Calculated properties

We ran r2SCAN on diffusion of the Al self-interstitial along the coincidence interface of RuAl(110) with Ta-terminated WC-type TaN(0001) (matched at 6:10 surface cells, rotated by 24.7°, TaN strained by 1.6% and -0.5%) (remark: this method missed its lab check; an idealized interface) and found that its migration barrier along [001] is 1.25 eV and its migration barrier along [1-10] is 1.25 eV.
We ran ωB97M-V//ωB97X-D3(BJ) on the gas-phase dissociation (CH2SiCl2)2 → C2H3Cl4Si2 (SMILES Cl[Si]1(Cl)[CH][Si](Cl)(Cl)C1) + H (parent molecule: 1,1,3,3-tetrachloro-1,3-disilacyclobutane) (remark: not checked against measurements) and found that its BDE(0 K) is 4.24 eV.
We ran r2SCAN+rVV10 on GaCl on clean Cu(111) (coverage 1.14 per nm², intact) and found that its shortest bond from adsorbate Ga to surface Cu is 2.39 angstrom and its largest change in d(Ga–Cl) from the free to the adsorbed molecule is -0.080 angstrom.
When a neutral Na atom interacting with a neutral W atom in vacuum (lowest electronic state found) is calculated with scalar-relativistic r2SCAN, the highest occupied molecular orbital energy at a separation of 1.2 Å is -2.87 eV, the highest occupied molecular orbital energy at a separation of 1.3 Å is -2.60 eV, the highest occupied molecular orbital energy at a separation of 1.4 Å is -2.52 eV, the highest occupied molecular orbital energy at a separation of 1.5 Å is -2.77 eV, the highest occupied molecular orbital energy at a separation of 1.6 Å is -3.15 eV and the highest occupied molecular orbital energy at a separation of 1.8 Å is -3.81 eV.
When the gas-phase reaction AlH2(EtCp) → AlH2(CH3) + cyclo[C(CH2)CHCHCHCH] is calculated with PBE0-D3(BJ) (remark: not checked against measurements), the heat of reaction, ΔH, at 298 K is 176.8 kJ/mol and the reaction entropy ΔS at T = 298 K and p = 1 bar is 179 J/(mol K).
We ran PBEsol on rescaled r2SCAN geometries on a free-standing [10-10] nanowire (d = 0.47 nm) of Ru (space group No. 194) (6 atoms per repeat, 300 K, current along the wire) (remark: not checked against measurements) and found that its ballistic conductance at -0.2 eV relative to the Fermi level is 3.72 G₀, its ballistic conductance at -0.1 eV relative to the Fermi level is 3.60 G₀, its ballistic conductance at +0.1 eV relative to the Fermi level is 2.84 G₀ and its ballistic conductance at +0.2 eV relative to the Fermi level is 3.47 G₀.
When adsorbed atomic N on the (110) surface of Mo (space group Im-3m) (unreconstructed, with the step along [1-11], on the vicinal (5 4 -1) surface with terraces 11.5 Å wide, one N per 8.1 Å of step, with N at the step, bonded to 2 Mo of the step's edge and 1 Mo of the terrace) is calculated with r2SCAN+rVV10 on rescaled PBEsol geometries (remark: not checked against measurements), the E − E(most stable terrace site) is 0.16 eV.
When atomic I adsorbed on N-terminated ε-TaN(10-11) is calculated with rev-vdW-DF2 (remark: this method missed its lab check on binding energies), the G_ads (harmonic), 10 Pa, 200 °C is -2.81 eV, the G_ads (harmonic), 10 Pa, 300 °C is -2.60 eV and the G_ads (harmonic), 10 Pa, 400 °C is -2.40 eV.
When a recoil event initiated on the nitrogen sublattice of Si3N4 (β-Si3N4 structure, on a threefold axis, bonded to 3 Si, 182-atom cell at 0 K, kicked along [-0.81 1 -0.19 -0.42], 18° from pointing at a bonded neighbour, on a line that passes 0.6 Å from the Si atom 1.6 Å ahead, one trajectory after a recoil of 32.6 eV) is calculated with PBEsol on r2SCAN geometries (remark: not checked against measurements), the trajectory's peak potential energy above that of the defect-free crystal is 23.96 eV.
We ran r2SCAN with spin–orbit coupling on Rh2Sb (space group No. 62) (r2SCAN structure, axes b < a < c) and found that its ballistic conductance per unit area across the (001) plane is 0.358 ×10¹⁵ S/m², its ballistic conductance per unit area across the (100) plane is 0.261 ×10¹⁵ S/m², its ballistic conductance per unit area across the (010) plane is 0.323 ×10¹⁵ S/m², its ballistic conductance per unit area across the (110) plane is 0.313 ×10¹⁵ S/m², its ballistic conductance per unit area across the (101) plane is 0.324 ×10¹⁵ S/m² and its ballistic conductance per unit area across the (011) plane is 0.345 ×10¹⁵ S/m².
We ran r2SCAN on an O atom (bonded to 1 In and 2 Ga; 2.88 Å from the defect) at interstitial H (charge -1; as H on metal; nearest metals In at 1.8 Å, Ga at 2.1 Å, Ga at 3.1 Å, Ga at 3.4 Å and Ga at 3.7 Å) in indium gallium oxide (amorphous, 1 In per 2 Ga) (remark: such values missed their lab check; a learned potential made the glass; usually not the lowest form at this charge) and found that its ¹⁷O quadrupolar coupling constant C_Q is 5.48 MHz and its asymmetry parameter η of the electric field gradient tensor is 0.49.
We ran RPBE ΔSCF on r2SCAN+rVV10 geometries on an O atom (bonded to H and C) of intact adsorbed HCOOH on uncovered (111) face of iridium (coverage 0.98 per nm²) and found that its O 1s BE (vs. E_F, one-point calibration to experiment) is 533.16 eV.